Computed values

Calculations on a single C atom inserted into amorphous Mo₂C (in one cell, at the most stable site, with nearby atoms Mo 2.06, Mo 2.09, Mo 2.11, Mo 2.13, Mo 2.13, Mo 2.23 Å away, without zero-point energy) with PBEsol on rescaled r2SCAN geometries (remark: not checked against measurements; a learned potential made the glass) yield a solution energy at the most stable site (per atom, from diamond) of -0.59 eV.

With LAK on r2SCAN geometries, we obtain for a Zn atom (neighbours O at 1.90, 1.95 and 2.02 Å; H at 1.66 Å; nearest metal Zn at 2.81 Å; 1.66 Å from the defect) at an O vacancy holding one H (charge +1; as H on metal; the missing O was bonded to 4 Zn; nearest metals Zn at 1.7 Å, Zn at 2.0 Å, Zn at 2.2 Å, Zn at 2.7 Å and Zn at 3.2 Å) in amorphous Ga-Zn-O with Ga:Zn = 1:2 (remark: such values missed their lab check; a learned potential made the glass) a quadrupole coupling C_Q of ⁶⁷Zn of 19.6 MHz and a field-gradient asymmetry η of 0.54.

Calculations on Coᵢ in alpha-Al₂O₃ (charge +1, 2 unpaired electrons, no free-carrier scattering, 1e20 defects/cm³, averaged over directions) with HSE06 (partly with r2SCAN force constants) + T-matrix and Boltzmann transport (remark: the same calculation in r2SCAN missed its lab check on dopants that give free carriers; the defect's scattering is probably a little low; leaves out scattering by the defect's spin or reorientation) yield a reduction of the lattice thermal conductivity at 300 K of 23 % and an added thermal resistivity at 300 K of 7.9 m K/kW.

With optB88-vdW//rev-vdW-DF2, we obtain for the reaction Zr(CH3NCH2)(N(CH3)2)3* → Zr(N(CH3)2)3* + CH3NCH2* on Al-terminated D023-ZrAl3(110) (remark: this method puts whole depositions too far uphill) a reaction energy (each species adsorbed separately) of 0.16 eV.

With r²SCAN, we obtain for C_Si substitution at the coincidence-site-lattice interface between tetragonal MoSi₂(110) and bcc Ta(110) (most stable site, one solute atom per 1.06 nm², matched at 3:7 surface cells, rotated by 24.7°, Ta strained by 1.4% and -3.1%) (remark: an idealized interface, with no sites tried inside the Ta) a shortest C-Ta distance from the solute of 2.04 Å, a Bader charge of the C solute of -1.83 e and a Voronoi volume of the C solute of 11.5 Å³.

Calculations on Ni_{Zr} in ZrSi₂ (zirconium silicide) (Cmcm, No. 63) with optB86b-vdW on r2SCAN geometries (remark: not checked against measurements) yield a solution energy (against bulk Ni and bulk Zr) of 2.79 eV.

Calculations on an In atom (bonded to 5 O at 2.04 to 2.47 Å) in amorphous In-Zn-O with In:Zn = 1:2 (defect-free, quenched sample 4) with r²SCAN (remark: such values missed their lab check, which had only other elements; a learned potential made the glass) yield a quadrupole coupling C_Q of ¹¹⁵In of 187 MHz and a field-gradient asymmetry η of 0.78.

Calculations on the N_{O}–Ta_{Hf} pair in HfZrO₄ (hafnium zirconium oxide) (Pc, No. 7) (an ordered alloy, in its lowest form at each charge) with HSE06 (remark: the supercell may bias an open shell's anisotropy; not checked against measurements) yield a transition level above the valence band top at a hydrostatic volume change of -1.5% (-1/-2) of 5.253 eV, a transition level above the valence band top at a hydrostatic volume change of +1.5% (-1/-2) of 5.105 eV, a transition level above the valence band top at -2% biaxial strain in the (001) plane (-1/-2) of 5.212 eV, a transition level above the valence band top at +2% biaxial strain in the (001) plane (-1/-2) of 5.078 eV, a transition level above the valence band top at -1% strain under uniaxial stress along [100] (-1/-2) of 5.188 eV and a transition level above the valence band top at +1% strain under uniaxial stress along [100] (-1/-2) of 5.163 eV.

With r2SCAN+rVV10, we obtain for a top Al atom (originally bonded to 5 F) carrying 3 tfac (the surface has 3 F fewer; tfac = trifluoroacetylacetonate) on α-AlF3(01-12) at its fivefold site (1.92 nm² cell) (remark: a state may be metastable; crowded by its periodic images) a Bader charge of the Al atom of 2.62 e, a total Bader charge of the ligands of -2.54 e, an outward displacement of the Al atom of 2.68 Å, a length of the Al atom's shortest bond to the surface of 1.78 Å and a number of the Al atom's remaining bonds to the surface of 1.

With HSE06, we obtain for Al on Sc's site next to F on O's site in cubic Sc2O3 (Ia-3) (in its lowest form at each charge) (remark: the supercell may bias an open shell's anisotropy; a charge isn't stable at this strain; not checked against measurements) a transition level above the valence band top at +2% biaxial strain in the (001) plane in the most favourable orientation (+1/0) of 5.279 eV.

Calculations on a single interstitial Be atom in a-W₅₀Si₂₀N₃₀ (relaxed from the largest voids, mean over sites) with RPBE on r2SCAN geometries (remark: not checked against measurements; a learned potential made the glass) yield a solution energy (against bulk Be) of -0.31 eV.

Calculations on the W(CO)₃ adsorbate on W(110) with rev-vdW-DF2 yield a longest W-C bond length within the adsorbate of 2.48 Å and a W-O bond length within the adsorbate of 2.11 Å.

Calculations on intermetallic TiAl₃ (I4/mmm, No. 139) (D022 structure, in tension along [110], other stresses relaxed) with r²SCAN (remark: not checked against measurements; run without spin, though a magnetic state lies lower at the highest stress) yield an engineering tensile strain at the peak stress of 17.5 %.

Calculations on copper substituted for silicon at the (101) twin boundary in MnP-structured NiSi (0.99 solute atoms per nm²) with r²SCAN (remark: not checked against measurements; a lower structure may exist) yield a segregation energy from the same sort of site in bulk NiSi (negative if bound) (most stable site) of -0.11 eV.

Calculations on the aqueous cleavage of the Sn-O bond of Sn(OH)3-OZn(OH)(H2O)2 (a cluster model of an oxide of In, Ga, Zn or Sn, such as IGZO or ITO) by HF with H3O⁺ (3 further explicit waters, etchant at 1 mol/L, its parts already together, a path on which the metal first binds the new group) with r2SCAN-D4/SMD//B3LYP-D4 (remark: this method missed its lab check; includes the metal's uptake of water; the metal may hold too few waters; forms with a further bridge, which can be much lower, were left out) yield a Gibbs energy of the product complex relative to the separated reactants (25 °C) of -173.8 kJ/mol.

Calculations on an O atom (bonded to 4 In; 3.92 Å from the defect) at an O vacancy holding two H (charge 0; as two H on metals; the missing O was bonded to 3 In; nearest metals In at 1.8 Å, In at 2.3 Å, In at 2.4 Å, In at 3.1 Å and In at 3.3 Å) in amorphous In-Zn-O with In:Zn = 5:1 with LAK on r2SCAN geometries (remark: such values missed their lab check; a learned potential made the glass) yield a quadrupole coupling C_Q of ¹⁷O of 2.77 MHz.

Calculations on the reaction C2H5* + H* → C2H6(g) (recombinative desorption) at two top atoms that face each other across a trough (In-C2H5 and As-H) on InAs (110) surface, otherwise clean (1.57 nm² cell) with RPBE//r2SCAN+rVV10 (remark: r2SCAN+rVV10 missed its lab check on barriers) yield an activation barrier of 0.96 eV and a reverse barrier (from the adsorbed products) of 2.08 eV.

Calculations on Bi incorporated on the Al sublattice in rhombohedral LAO (R$\bar{3}$c, No. 167) (most favourable atomic arrangement for each defect charge) with r²SCAN (remark: rough, as the host's stress is far from linear; not checked against measurements) yield a pressure coefficient of the transition level's height above the valence band (+2/0) of 35 meV/GPa and a pressure coefficient of the transition level's depth below the conduction band (+2/0) of -41 meV/GPa.

With r2SCAN+rVV10, we obtain for SiH2(NEt2)2 adsorbed on hydroxylated wurtzite ZnO(0001), with 5.6 bridging OH per nm² (coverage 0.69 per nm², intact) (remark: the slab has an unscreened polarization field; a bond of the surface opens) a net Bader charge on the adsorbate of 0.28 e and a vacuum level shift on adsorption of 0.80 eV.

With r²SCAN, we obtain for an O atom (bonded to 3 Ga; 3.22 Å from the defect) at an O vacancy (charge 0; the missing O was bonded to 4 Ga; nearest metals Ga at 1.2 Å, Ga at 1.7 Å, Ga at 2.2 Å, Ga at 2.5 Å and Ga at 3.5 Å) in amorphous-phase Ga₂O₃ (remark: not checked against measurements; a learned potential made the glass; with the core hole its sign may differ) an initial-state O 1s binding-energy shift (relative to its element's mean in the defect-free film) of 0.00 eV and an initial-state O 1s binding-energy shift (relative to the same atom without the defect) of 0.01 eV.

With r²SCAN, we obtain for an O atom (bonded to 1 In, 2 Ga and 1 Zn at 1.91 to 2.30 Å) in amorphous In-Ga-Zn oxide (In:Ga:Zn = 3:2:1) (defect-free, quenched sample 5) (remark: such values missed their lab check; a learned potential made the glass; the sign means little, as η is near 1) a quadrupole coupling C_Q of ¹⁷O of -3.59 MHz and a field-gradient asymmetry η of 0.94.

With HSE06, we obtain for Cr_{Ti} in rutile (TiO₂) (charge +1, spin 1/2, about C1 symmetry, nucleus: Ti with 6 O at 1.92 to 2.00 Å, 2.96 Å from the atom with the most spin) (remark: hardly checked against measurements for such a metal) a principal ⁴⁷Ti hyperfine value (smallest in size) of -6.27 MHz, a principal ⁴⁷Ti hyperfine value (middle in size) of -6.98 MHz, a principal ⁴⁷Ti hyperfine value (largest in size) of -8.40 MHz and a core-polarization part of the isotropic ⁴⁷Ti hyperfine coupling of 0.21 MHz.

With harmonic transition-state theory on optB88-vdW//rev-vdW-DF2, we obtain for the surface reaction Rh(cyclo[C(CHCH₃)CHCHCHCH])(chd)(ads) → Rh(chd)(ads) + cyclo[C(CHCH₃)CHCHCHCH](ads) on Rh(211) (chd: 1,3-cyclohexadiene) (remark: the same calculation in rev-vdW-DF2 missed its lab check on barriers; an adsorbate's ring lies on the surface, and has nearly left its metal) a log10 of the forward rate constant in s⁻¹ (200 °C) of 8.1, a log10 of the forward rate constant in s⁻¹ (300 °C) of 8.9 and a log10 of the forward rate constant in s⁻¹ (400 °C) of 9.4.

Calculations on [VO(H₂O)₅]²⁺ + C₂H₆O₇P₂²⁻ = [VO(C₂H₆O₇P₂)(H₂O)₃] + 2 H₂O (aqueous) (ligand, in any protonation state: 1-hydroxyethane-1,1-diphosphonate) with r2SCAN-D4/SMD//B3LYP-D4 with no outer waters (remark: the same calculation in ωB97M-V/SMD missed its lab check; the method's mean absolute error on like measurements is 10.1 log units) yield a log10 of the binding constant at 25 °C of 20.1.